DFT results

Within HSE06 hybrid DFT, Si(110)/SiO2 interface model C at -3.0% strain with P migrating along NH-Si(IV)-O around site 30 (NH in place of one O, Si-O-Si angles 156° and 147°) is found to have a formation energy relative to the atom in crystalline Si of 3.82 eV and an energy change in the hop of 0.595 eV.